Computed values

According to PBEsol+DMFT at 600 K, paramagnetic, MnV<sub>5</sub>N<sub>3</sub> in Cm, monoclinic (double counting: following, bands: pbesol, kelvin: 600) has a paramagnet's gap by DMFT of 0.0 eV, a lasting local moment by DMFT of 1.95 μB and an instantaneous local moment by DMFT of 2.72 μB.
According to PBEsol+DMFT at 600 K with a fixed double counting, paramagnetic, W2MnB2 in P4/mbm (double counting: fixed, kelvin: 600) has a paramagnet's gap by DMFT of 0.0 eV, a lasting local moment by DMFT of 1.90 μB and an instantaneous local moment by DMFT of 2.53 μB.
According to PBEsol+DMFT at 600 K with a fixed double counting, paramagnetic, Ti<sub>3</sub>Mn<sub>3</sub>Ge<sub>2</sub>Si in P-62m, hexagonal (double counting: fixed, kelvin: 600) has a paramagnet's gap by DMFT of 0.0 eV, a mass enhancement by DMFT of 3.10, an electronic heat capacity coefficient γ by DMFT, per formula unit of 84.3 mJ/(mol K²), a lasting local moment by DMFT of 1.70 μB and an instantaneous local moment by DMFT of 2.56 μB.
At the PBEsol+DMFT at 600 K with a fixed double counting, paramagnetic level, Ca<sub>3</sub>YTiNb<sub>3</sub>O<sub>12</sub> in Pc, monoclinic (double counting: fixed, bands: pbesol, kelvin: 600) shows a paramagnet's gap by DMFT of 0.0 eV, a mass enhancement by DMFT of 1.51, an electronic heat capacity coefficient γ by DMFT, per formula unit of 34.6 mJ/(mol K²), a paramagnet's largest lasting local moment along one axis by DMFT of 0.42 μB and a largest instantaneous local moment along one axis by DMFT of 1.54 μB.
According to PBEsol+DMFT at 600 K with a fixed double counting, paramagnetic, La<sub>2</sub>MnGa<sub>10</sub> in I4/mmm, tetragonal (double counting: fixed, bands: pbesol, kelvin: 600) has a paramagnet's gap by DMFT of 0.0 eV, a paramagnet's largest lasting local moment along one axis by DMFT of 2.47 μB and a largest instantaneous local moment along one axis by DMFT of 2.82 μB.
At the r2SCAN+DMFT at 600 K with a fixed double counting, paramagnetic level, NaCaCo<sub>2</sub>N<sub>2</sub> in P4<sub>2</sub>/nnm, tetragonal (double counting: fixed, bands: r2scan, kelvin: 600) shows a paramagnet's gap by DMFT of 0.0 eV, a paramagnet's largest lasting local moment along one axis by DMFT of 1.40 μB and a largest instantaneous local moment along one axis by DMFT of 1.79 μB.
At the r2SCAN+DMFT at 600 K, paramagnetic level, 3C-barium ruthenium trioxide (double counting: following, kelvin: 600) shows a paramagnet's gap by DMFT of 0.0 eV, a paramagnet's largest lasting local moment along one axis by DMFT of 0.99 μB and a largest instantaneous local moment along one axis by DMFT of 1.75 μB.
At the r2SCAN+DMFT at 600 K with a fixed double counting, paramagnetic level, MgMnB<sub>4</sub> in Pbam, orthorhombic (double counting: fixed, bands: r2scan, kelvin: 600) shows a paramagnet's gap by DMFT of 0.0 eV, a lasting local moment by DMFT of 0.76 μB and a largest instantaneous local moment along one axis by DMFT of 1.97 μB.
At the PBEsol+DMFT at 600 K with a fixed double counting, paramagnetic level, Co2Ga3 in P4 (double counting: fixed, bands: pbesol, kelvin: 600) shows a paramagnet's gap by DMFT of 0.0 eV, a mass enhancement by DMFT of 1.75, an electronic heat capacity coefficient γ by DMFT, per formula unit of 15.6 mJ/(mol K²), a paramagnet's largest lasting local moment along one axis by DMFT of 0.99 μB and a largest instantaneous local moment along one axis by DMFT of 1.64 μB.
At the PBEsol+DMFT at 600 K with a fixed double counting, paramagnetic level, LiFeRh<sub>4</sub>Ga<sub>6</sub> in C2/m, monoclinic (double counting: fixed, bands: pbesol, kelvin: 600) shows a paramagnet's gap by DMFT of 0.0 eV, a mass enhancement by DMFT of 1.70, an electronic heat capacity coefficient γ by DMFT, per formula unit of 19.9 mJ/(mol K²), a paramagnet's largest lasting local moment along one axis by DMFT of 0.99 μB and a largest instantaneous local moment along one axis by DMFT of 1.95 μB.
At the PBEsol+DMFT at 600 K with a fixed double counting, paramagnetic level, Co<sub>4</sub>Pd<sub>4</sub>SnGe<sub>3</sub> in Amm2, orthorhombic (double counting: fixed, bands: pbesol, kelvin: 600) shows a paramagnet's gap by DMFT of 0.0 eV, a mass enhancement by DMFT of 2.31, an electronic heat capacity coefficient γ by DMFT, per formula unit of 89.0 mJ/(mol K²), a paramagnet's largest lasting local moment along one axis by DMFT of 0.74 μB and a largest instantaneous local moment along one axis by DMFT of 1.54 μB.
At the r2SCAN+DMFT at 600 K with a fixed double counting, paramagnetic level, HfTi<sub>2</sub>Mn<sub>2</sub>H<sub>2</sub> in I4/mmm, tetragonal (double counting: fixed, bands: r2scan, kelvin: 600) shows a paramagnet's gap by DMFT of 0.0 eV, a mass enhancement by DMFT of 1.38, an electronic heat capacity coefficient γ by DMFT, per formula unit of 16.4 mJ/(mol K²), a paramagnet's largest lasting local moment along one axis by DMFT of 0.47 μB and a largest instantaneous local moment along one axis by DMFT of 1.88 μB.
According to r2SCAN+DMFT at 600 K, paramagnetic, CrNb<sub>11</sub>O<sub>12</sub> in I4/mmm, tetragonal (double counting: following, bands: r2scan, kelvin: 600) has a paramagnet's gap by DMFT of 0.0 eV, a lasting local moment by DMFT of 2.00 μB and an instantaneous local moment by DMFT of 2.5 μB.
At the r2SCAN+DMFT at 600 K with a fixed double counting, paramagnetic level, NbMnSi in P-62m, hexagonal (double counting: fixed, bands: r2scan, kelvin: 600) shows a paramagnet's gap by DMFT of 0.0 eV, a paramagnet's largest lasting local moment along one axis by DMFT of 0.76 μB and a largest instantaneous local moment along one axis by DMFT of 2.05 μB.
At the PBEsol+DMFT at 600 K, paramagnetic level, NiPd5In2 in P4/mmm (double counting: following, kelvin: 600) shows a paramagnet's gap by DMFT of 0.0 eV, a mass enhancement by DMFT of 4.60, an electronic heat capacity coefficient γ by DMFT, per formula unit of 49.2 mJ/(mol K²), a paramagnet's largest lasting local moment along one axis by DMFT of 0.90 μB and a largest instantaneous local moment along one axis by DMFT of 1.18 μB.
According to PBEsol+DMFT at 600 K with a fixed double counting, paramagnetic, MoMn<sub>5</sub>C<sub>3</sub> in Cm, monoclinic (double counting: fixed, bands: pbesol, kelvin: 600) has a paramagnet's gap by DMFT of 0.0 eV, a mass enhancement by DMFT of 2.45, an electronic heat capacity coefficient γ by DMFT, per formula unit of 82.7 mJ/(mol K²), a paramagnet's largest lasting local moment along one axis by DMFT of 1.26 μB and a largest instantaneous local moment along one axis by DMFT of 2.30 μB.
At the r2SCAN+DMFT at 600 K with a fixed double counting, paramagnetic level, Sc<sub>2</sub>Mn<sub>3</sub>Si in C2, monoclinic (double counting: fixed, bands: r2scan, kelvin: 600) shows a paramagnet's gap by DMFT of 0.0 eV and a largest instantaneous local moment along one axis by DMFT of 2.43 μB.
At the PBEsol+DMFT at 600 K with a fixed double counting, paramagnetic level, MnN (manganese mononitride) in F-43m, cubic (double counting: fixed, bands: pbesol, kelvin: 600) shows a paramagnet's gap by DMFT of 0.0 eV, a paramagnet's largest lasting local moment along one axis by DMFT of 2.56 μB and a largest instantaneous local moment along one axis by DMFT of 3.08 μB.
According to PBEsol+DMFT at 600 K with a fixed double counting, paramagnetic, Fe<sub>2</sub>Al<sub>7</sub>Si<sub>2</sub> in P2<sub>1</sub>/c, monoclinic (double counting: fixed, bands: pbesol, kelvin: 600) has a paramagnet's gap by DMFT of 0.0 eV, a mass enhancement by DMFT of 1.13, an electronic heat capacity coefficient γ by DMFT, per formula unit of 7.8 mJ/(mol K²), a lasting local moment by DMFT of 0.09 μB and a largest instantaneous local moment along one axis by DMFT of 1.60 μB.
At the PBEsol+DMFT at 600 K, paramagnetic level, MnCrHf4Nb2N6 in P4mm (double counting: following, bands: pbesol, kelvin: 600) shows a paramagnet's gap by DMFT of 0.0 eV, a lasting local moment by DMFT of 1.84 μB and an instantaneous local moment by DMFT of 2.57 μB.
According to PBEsol+DMFT at 600 K with U = 4.9 eV and a fixed double counting, paramagnetic, Cr6PdGa4 in P4/mmm (u: 4.9, double counting: fixed, bands: pbesol, kelvin: 600) has a paramagnet's gap by DMFT of 0.0 eV, a mass enhancement by DMFT of 1.37, an electronic heat capacity coefficient γ by DMFT, per formula unit of 30.4 mJ/(mol K²), a paramagnet's largest lasting local moment along one axis by DMFT of 0.33 μB and a largest instantaneous local moment along one axis by DMFT of 2.00 μB.
According to r2SCAN+DMFT at 600 K with a fixed double counting, paramagnetic, Cr<sub>2</sub>Hg<sub>2</sub>C in P-3m1, trigonal (double counting: fixed, bands: r2scan, kelvin: 600) has a paramagnet's gap by DMFT of 0.0 eV, a paramagnet's largest lasting local moment along one axis by DMFT of 1.02 μB and a largest instantaneous local moment along one axis by DMFT of 2.26 μB.
At the PBEsol+DMFT at 600 K with a fixed double counting, paramagnetic level, Ni<sub>9</sub>Sn in P4/m, tetragonal (double counting: fixed, bands: pbesol, kelvin: 600) shows a paramagnet's gap by DMFT of 0.0 eV, a mass enhancement by DMFT of 1.90, an electronic heat capacity coefficient γ by DMFT, per formula unit of 96.9 mJ/(mol K²), a paramagnet's largest lasting local moment along one axis by DMFT of 0.29 μB and a largest instantaneous local moment along one axis by DMFT of 1.04 μB.
At the PBEsol+DMFT at 600 K with a fixed double counting, paramagnetic level, LiVTe<sub>2</sub> in C2/m, monoclinic (double counting: fixed, bands: pbesol, kelvin: 600) shows a paramagnet's gap by DMFT of 0.0 eV, a paramagnet's largest lasting local moment along one axis by DMFT of 2.38 μB and a largest instantaneous local moment along one axis by DMFT of 2.74 μB.